Sn3S5Se [P3m1], +1.5% (0001) biaxial strain, out-of-plane dimension fixed by PBE+D3(BJ) -> average nearest-neighbor distance 2.619 Å, shortest Sn–neighbor distance in the first coordination shell 2.606 Å, distance from Sn to its farthest first-shell neighbor 2.703 Å
Nb2EuO6 [P4/mmm], +2% uniaxial deformation along [001], cell otherwise fixed by GGA-PBEsol -> average nearest-neighbor distance 2.056 Å, shortest Nb–neighbor distance in the first coordination shell 1.933 Å, distance from Nb to its farthest first-shell neighbor 2.108 Å
V3Sb2Se3 [P-62m], on the lattice of V3As2Se3 by GGA-PBEsol -> average nearest-neighbor distance 2.473 Å, Sb-site bond length averaged over the 6 nearest neighbours 2.700 Å
GeO2 [P6222], lattice parameters set to TiO2 values by GGA-PBE -> average nearest-neighbor distance 1.822 Å, Ge-site bond length averaged over the 4 nearest neighbours 1.822 Å
cubic TiSrO3, +1.5% (001) biaxial strain, out-of-plane dimension fixed by GGA-PBE -> average nearest-neighbor distance 2.150 Å, shortest Sr–neighbor distance in the first coordination shell 2.808 Å, distance from Sr to its farthest first-shell neighbor 2.829 Å
Ni2GaBi [Pmn21], +1.5% uniaxial strain along [001], other dimensions held by GGA-PBE -> average nearest-neighbor distance 2.548 Å, shortest Bi–neighbor distance in the first coordination shell 2.777 Å, distance from Bi to its farthest first-shell neighbor 3.469 Å
Pt3IrSi4 [Pm], -3% uniaxial deformation along [001], cell otherwise fixed by GGA-PBEsol -> average nearest-neighbor distance 2.394 Å, shortest Ir–neighbor distance in the first coordination shell 2.376 Å, distance from Ir to its farthest first-shell neighbor 2.852 Å
AcH2 [Fm-3m], -2.25% uniaxial deformation along [111], cell otherwise fixed by r²SCAN -> average nearest-neighbor distance 2.529 Å, shortest Ac–neighbor distance in the first coordination shell 2.529 Å, distance from Ac to its farthest first-shell neighbor 2.549 Å
IrO2, sheet, +0.5% biaxial strain in its plane by r²SCAN -> average nearest-neighbor distance 2.024 Å, thickness between the outermost atoms 1.789 Å, shortest O–neighbor distance in the first coordination shell 2.024 Å, distance from O to its farthest first-shell neighbor 2.024 Å
AlCuNi [P3m1], +3.6% (10-10) biaxial strain, out-of-plane dimension fixed by GGA-PBEsol -> average nearest-neighbor distance 2.507 Å, shortest Cu–neighbor distance in the first coordination shell 2.575 Å, distance from Cu to its farthest first-shell neighbor 2.743 Å
rutile SnO2 [P42/mnm], -3% uniaxial strain along [001], other dimensions held by GGA-PBEsol -> average nearest-neighbor distance 2.043 Å, shortest O–neighbor distance in the first coordination shell 2.043 Å, distance from O to its farthest first-shell neighbor 2.057 Å
Al2Ga3ScN6 [Cm], +1.5% uniaxial deformation along [100], cell otherwise fixed by GGA-PBE -> average nearest-neighbor distance 1.948 Å, shortest Ga–neighbor distance in the first coordination shell 1.959 Å, distance from Ga to its farthest first-shell neighbor 2.030 Å
GeBiGaTe4 [I-4m2], lattice parameters set to GeBiSbTe4 values by GGA-PBE -> average nearest-neighbor distance 3.047 Å, Ga-site bond length averaged over the 6 nearest neighbours 3.058 Å
ordered Hf0.25Zr0.75O2 [P-4m2], +1.8% shear, axes [110] and [001] by GGA-PBEsol -> average nearest-neighbor distance 2.070 Å, shortest Hf–neighbor distance in the first coordination shell 2.061 Å, distance from Hf to its farthest first-shell neighbor 2.068 Å
WHfC2 [R-3m], +2.4% (11-20) biaxial strain, out-of-plane dimension fixed by r²SCAN -> average nearest-neighbor distance 2.249 Å, shortest W–neighbor distance in the first coordination shell 2.229 Å, distance from W to its farthest first-shell neighbor 2.259 Å
VTa5C6 [P-3m1], on the lattice of ZrTa5C6 by r²SCAN -> average nearest-neighbor distance 2.242 Å, V-site bond length averaged over the 6 nearest neighbours 2.201 Å